DFT results

Crystal & Symmetry & Case & Theory & Remark & Result \\
\hline
Ge3N4 & P6_3/m, #176 & β-Si3N4 structure, (01-10)[0001] shear, other stress components relaxed & r²SCAN & - & τ_true at shear strain γ = 1.4% 0.97 GPa; τ_true at shear strain γ = 3.5% 2.48 GPa; τ_true at shear strain γ = 7% 4.87 GPa; τ_true at shear strain γ = 10.5% 7.18 GPa; τ_true at shear strain γ = 14% 9.31 GPa; τ_true at shear strain γ = 17.5% 11.3 GPa \\
monoclinic HfO2 & P21/c & C on O's site next to interstitial Li, charge +1, on the O site with 4 Hf at 2.14 to 2.25 Å, atom: C with 1 O at 1.63 Å, 4 Hf at 2.13 to 2.33 Å and 1 Li at 2.26 Å, part of the defect & r²SCAN & - & net Bader charge on C in the ground state -1.17 e \\
2H-AlN & - & beryllium replacing aluminum complexed with a nitrogen vacancy, charge +1, spin 1/2, about Cs symmetry, nucleus: Al with 4 N at 1.88 to 1.91 Å, 3.11 Å from the atom with the most spin & HSE & the isotropic part lacks core polarization & smallest-magnitude principal value of the ²⁷Al hyperfine tensor 6.26 MHz; aluminum-27 A-tensor principal value ranked second by magnitude 6.28 MHz; principal ²⁷Al hyperfine coupling of largest magnitude 7.36 MHz \\
α-cristobalite SiO2(101) slab with 4.9 single Si–OH groups per square nanometer of surface & - & reaction Y-O-H* + ZrCl4 → Y-O-ZrCl3* + HCl (next cycle's ligand exchange; following O-H* + YCp3 → O-Y(C5H5)2* + CpH and then O-Y(C5H5)2* + H2O → O-Y(C5H5)(OH)* + CpH and then O-Y(C5H5)(OH)* + H2O → O-Y(OH)2* + CpH; the grafted Y is bonded to three O and one OH of the surface), 1.63 nm² supercell & transition-state theory on RPBE//r²SCAN+rVV10 & r2SCAN+rVV10 missed its lab check on barriers; a surface group had already gained or lost an atom, unlike in the equation; the products lie above the transition state; the starting fragment isn't quite the equation's & decadic logarithm of the unimolecular rate constant (s⁻¹) for reaction of the adsorbed complex at 100 °C -1.0; decadic logarithm of the unimolecular rate constant (s⁻¹) for reaction of the adsorbed complex at 200 °C 1.8; decadic logarithm of the unimolecular rate constant (s⁻¹) for reaction of the adsorbed complex at 300 °C 3.7; decadic logarithm of the unimolecular rate constant (s⁻¹) for reaction of the adsorbed complex at 400 °C 5.0 \\
silicon (110) passivated with hydrogen except at the sites involved & - & reaction I* + H* → HI(g) (recombinative desorption) at two bonded surface atoms (Si-I and Ge-H), 1.25 nm² supercell & HSE06-D3(BJ)//r²SCAN+rVV10 & not checked against measurements & ΔE_rxn (to separated products) 2.85 eV; ΔE_rxn to the adsorbed products, prior to product desorption 2.46 eV; desorption energy of the gas-phase product 0.40 eV \\
amorphous indium gallium oxide with an atomic In:Ga ratio of 1:5 & - & O atom (bonded to 1 In and 2 Ga at 1.87 to 2.12 Å), pristine, quenched model 6 & r²SCAN & such values missed their lab check; a learned potential made the glass & ¹⁷O C_Q 5.49 MHz; η_Q 0.31 \\
4H-SiC & P63mc & interstitial Rh, 4H polytype, charge +2, spin 1/2, about Cs symmetry, nucleus: Si with 4 C at 1.86 to 1.88 Å, 4.05 Å from the atom with the most spin & r²SCAN on HSE06 geometries & - & atomic spin population (Voronoi partitioning) 0.038 electrons \\
Nb_1 on Pt(111) & - & - & transition-state theory on r²SCAN+rVV10 & this method missed its lab check on barriers; the program warned about an electronic state & hop frequency per pathway in the easiest direction at 25 °C 1.3e+08 s⁻¹; hop frequency per pathway in the easiest direction at 100 °C 1e+09 s⁻¹; hop frequency per pathway in the easiest direction at 250 °C 1.1e+10 s⁻¹; hop frequency per pathway in the easiest direction at 400 °C 4.2e+10 s⁻¹ \\
gaseous ScCl3(NMe3) & - & name: trichloro(trimethylamine)scandium & ωB97X-D3(BJ) & - & ZPE correction 3.482 eV \\
NH2/NH-terminated β-Si3N4(0001) (6.0 and 6.0 nm⁻², respectively) & - & reaction Si-N-H* + WF6 → Si-N-WF5* + HF (next cycle's ligand exchange; following N-H* + SiCl4 → N-SiCl3* + HCl and then N-SiCl3* + NH3 → N-SiCl2(NH2)* + HCl and then N-SiCl2(NH2)* + NH3 → N-SiCl(NH2)2* + HCl and then N-SiCl(NH2)2* + NH3 → N-Si(NH2)3* + HCl; the grafted Si is bonded to one NH of the surface), 1.50 nm² supercell & RPBE//r²SCAN+rVV10 & r2SCAN+rVV10 missed its lab check on barriers & E(TS) − E(adsorbed reactants) 0.57 eV; transition-state energy relative to the separated reactants 1.28 eV; reverse barrier from the adsorbed products 0.68 eV; overall barrier for reaction and desorption, taken as the largest uphill energy difference from any earlier to any later state 1.28 eV \\
bare Si(100) p(2×2) surface with tilted dimers & - & C atom (in C8H21N2Si; bonded to 3 C and N; C-C 1.52 to 1.53 Å, C-N 1.53 Å) of reacted SiH2(NHtBu)2 (split into C8H21N2Si (on Si) and H (on Si)), 0.42 nm⁻² coverage & r²SCAN on r²SCAN+rVV10 geometries & other products may be lower & net Bader charge of the carbon atom in the ground state 0.31 e; Bader charge on C in the core-hole state, including the charge of the hole -0.76 e; ΔN_Bader of the adsorbate (core-hole state minus ground state, overestimates charge transfer) 0.34 \\
C_i beneath the ferromagnetic Ni(111) surface & - & most stable subsurface site within 2.15 Å of the surface, 2.1 C per nm² & rev-vdW-DF2 & - & signed vertical distance of C above the clean slab's top atoms -0.83 Å; shortest C–Ni distance 1.83 Å; net charge on carbon (Bader partitioning) -0.68 e; shift in the total slab moment -2.8 μB \\
cluster of 3 Pt atoms on the bare RuO2(110) surface & - & adsorbed without reacting with the surface & RPBE & the same calculation in r2SCAN+rVV10 missed its lab check; the slab's magnetism may be an artefact & E_upright/heaped − E_flat 0.02 eV \\
gaseous Mn(OH)(hfac)⁻ & - & quintet, anion of: (hexafluoroacetylacetonato)(hydroxo)manganese & ωB97X-D3(BJ) & - & Hirshfeld partial charge on manganese 0.47 e; total Hirshfeld charge on the hydroxido ligand -0.38 e; Hirshfeld charge on the hexafluoroacetylacetonato ligand -1.09 e; Mn Hirshfeld spin population 4.60; Hirshfeld spin population of the OH ligand 0.12; spin population on the hfacac ligand (Hirshfeld) -0.72 \\
hafnon (HfSiO4) & - & titanium replacing hafnium, charge -2, spin 1, about Cs symmetry, nucleus: O with 1 Si at 1.60 Å, 1 Hf at 2.15 Å and 1 Ti at 2.19 Å, 2.19 Å from the atom with the most spin, mean of 2 alike & HSE & - & ¹⁷O A-tensor eigenvalue of smallest magnitude 0.89 MHz; ¹⁷O HFC principal value A_ii (second largest in magnitude) 1.40 MHz; ¹⁷O principal hyperfine coupling constant (largest in magnitude) 2.49 MHz; core spin-polarisation contribution to A_iso(¹⁷O) -0.03 MHz \\
reaction Ir(C2H4)2(Cp)* → Ir(C2H4)(Cp)* + C2H4* on Ir(211) precovered with 1.6 (Cp) per nm² & - & surface cell area 1.82 nm² & r²SCAN+rVV10//rev-vdW-DF2 & the same calculation in rev-vdW-DF2 missed its lab check on clean surfaces' barriers; an adsorbate's ring lies on the surface, and has nearly left its metal & activation energy from the adsorbed reactant 0.42 eV \\
Al(111) (clean surface) & - & ordered monolayer of the alkyne C6H10 (R-C≡CH → RCC* + ½ H2, R = butyl), grafting density 3.63 molecules/nm², 1 per simulation cell & r²SCAN+rVV10 on rev-vdW-DF2 geometries & not checked against measurements; a thicker slab binds a little more weakly & ΔE_rxn per molecule (vs uncoated surface + gas, negative if favourable) -0.82 eV \\
amorphous phase of In-Ga-Zn-O with 1:4:1 cation stoichiometry & - & Ga atom (bonded to 4 O at 1.82 to 1.86 Å) (the 3rd highest in coupling of 3 such), pristine, quenched model 3 & r²SCAN & such values missed their lab check; a learned potential made the glass & nuclear quadrupole coupling constant C_Q of ⁷¹Ga -7.7 MHz; η_Q 0.33 \\
bilayer of BiTeBr (Br-Bi-Te from the bottom) on BiTeBr (Te-Bi-Br from the bottom) sliding from AbC AcB to AbC BaC stacking & - & sites labeled bottom to top, uppercase for anions and lowercase for cations & r²SCAN+rVV10 & this method missed its lab check & shear soliton width (Frenkel-Kontorova model) 3.09 nm \\
the aqueous equilibrium [Co(H2O)6]³⁺ + C3H4N2 ⇌ [Co(C3H4N2)(H2O)5]³⁺ + H2O & - & ligand, in any protonation state: imidazole & r²SCAN-D4/SMD//B3LYP-D4 with 12 explicit outer waters & the same calculation in ωB97M-V/SMD missed its lab check; the method's mean absolute error on like measurements is 2.9 log units; a species may have a lower form & lg K for complex formation at 25 °C 11.0 \\
N on O's site with added H near the interface of amorphous HfO2 on amorphous InGaZn4O7 & - & 6.7 Å into the amorphous InGaZn4O7 from interface 1 & r²SCAN & one site in one model; shallow levels aren't counted; the passivant doesn't stay bonded at the defect; includes a wider rearrangement of the stack; a more oxidized form may be more stable; its depth differs with its charge & stable charge state q at E_F = E_V (amorphous InGaZn4O7) 6 e \\
Ti-N scission by H3PO4 at an oxidized Ti nitride surface (aqueous, cluster model TiF3-NH2) & - & pathway with the entering group first bound to the metal, at 1 M etchant with 3 more explicit waters & r²SCAN-D4/SMD//B3LYP-D4 & this method missed its lab check; the change with temperature is unreliable; the metal has fewer neighbors than in many solids, so may react far more easily than its film; the metal may hold too few waters; ωB97M-V's barriers on metals are below measured ones & common logarithm of the transition-state theory (TST) rate per bond per second in 1 molar etchant at 80 °C 6.7; common logarithm of the transition-state theory (TST) rate per bond per second in 1 molar etchant at 160 °C 7.8 \\
ordered In0.25Al0.75As & P-43m, #215 & germanium replacing arsenic, ordered alloy & HSE & a charge may not be stable; not checked against measurements & most positive stable charge state 1 e \\
IrO2 & P4_2/mnm, #136 & P bound to the Ir vacancy, P coordinated by 6 O, vacancy formation energy included, P from PH3 releasing H2, removed Ir referenced to elemental Ir & PBEsol on rescaled r²SCAN geometries & not checked against measurements & solution energy E_sol excluding zero-point energy -2.03 eV; solution energy E_sol with r²SCAN ZPE -2.19 eV \\